- tetragonal FeAl in P4/mmm, isolated Mn impurity: DFT-r2SCAN (remark: it replaces Fe; with a chemical potential of -0.19 eV for the replaced atom) solution enthalpy referenced to the pure solute element -0.14 eV
- CoCr3Te8 in C2/m: r²SCAN+rVV10 exfoliation energy (E_exf) 27.2 meV Å⁻², exfoliation energy E_exf 116 meV/atom, exfoliation energy E_exf with the layer frozen at its bulk geometry 37.0 meV Å⁻², exfoliation energy relative to a lower-energy bulk stacking 27.8 meV Å⁻², Fermi-level DOS of the isolated layer 0.49 per eV per atom
- alpha-AgGaO2 in R-3m, (01-12) surface, ending in O over AgGa: DFT-r2SCAN outward displacement of the outermost O atoms relative to the slab centre -0.04 Å
- InAlSb2 in I-42d, (110) surface, ending in Sb over InAl: r²SCAN+rVV10 outward displacement of the outermost Sb atoms relative to the slab centre 0.28 Å
- Si2N2O in Cmc21, O on N's site next to O on N's site: DFT-HSE06 (remark: some electrons of O_N(-3) may be the host's own) complex binding energy (energy cost of separating the pair) for E_F at the CBM -1.02 eV
- tetragonal Na3PS4 in P-421c, (101) surface, ending in half a plane of Na over Na: DFT-r2SCAN direction-averaged surface stress (tensile positive) 0.6 N/m
- monoclinic Al4TiO8 (7 1 -1) surface in C2/m, terminated by AlO2 (out of Al4TiO8), with Al3TiO6 (out of Al4TiO8) and Al4TiO8 beneath: DFT-r2SCAN outward displacement of the outermost O atoms relative to the slab centre -0.13 Å, outward displacement of the outermost Al atoms relative to the slab centre -0.52 Å
- CeRh2Ge2 in I4/mmm, (103) surface, ending in Rh over Ge: DFT-r2SCAN surface formation energy 1.17 J/m²
- Ca2ZnN2 in I4/mmm, N vacancy: DFT-HSE06 (remark: further charges may be stable) (+1/0) thermodynamic transition level above the valence band edge 1.56 eV, (+1/0) thermodynamic transition level below the conduction band edge 0.08 eV
- baddeleyite-type HfO2, hole trapped by its own lattice distortion: DFT-r2SCAN E_trap 0.40 eV, E_t − E_v 1.34 eV, distortion energy E_dist 0.94 eV, hopping activation energy E_a 0.07 eV
- Cu2ScO4 in C2/c, (111) surface, ending in half a plane of Cu over 2 O: DFT-r2SCAN outward displacement of the outermost Cu atoms relative to the slab centre -0.49 Å
- tetragonal SrPd2GaAl (1 0 0) surface in P4/nmm, SrPd2GaAl-terminated, with SrPd2GaAl beneath: DFT-r2SCAN surface formation energy 1.00 J/m²
- diamond-cubic Ge, hydrogen-aluminum pair (H_i–Al_Ge): DFT-HSE06 complex binding energy (energy cost of separating the pair) for E_F at the VBM 0.68 eV, complex binding energy (energy cost of separating the pair) for E_F at midgap 0.68 eV, complex binding energy (energy cost of separating the pair) for E_F at the CBM 0.08 eV, complex binding energy (energy cost of separating the pair) for neutral defects 1.35 eV
- CaTi4(PO4)6 in R-3, (10-14) surface, ending in O over Ti2O3, O and PO, from the bulk band edges: DFT-HSE06 ionization potential (IP) 8.71 eV
- Tm6ReO12 in R-3, (21-34) surface, ending in Tm6ReO12 over Tm6ReO12, from the bulk band edges: DFT-r2SCAN (remark: 4f levels left out) ionization potential (IP) 4.16 eV
- tetragonal AgAlSiSe4 in I-4, vacant aluminum site (VAl): r²SCAN+rVV10 with HSE06 band edges (remark: further charges may be stable) (+2/+1) thermodynamic transition level above the valence band edge 0.30 eV, (+2/+1) thermodynamic transition level below the conduction band edge 2.64 eV, (+1/-1) thermodynamic transition level above the valence band edge 0.43 eV, (+1/-1) thermodynamic transition level below the conduction band edge 2.50 eV, (-2/-3) thermodynamic transition level above the valence band edge 1.75 eV, (-2/-3) thermodynamic transition level below the conduction band edge 1.19 eV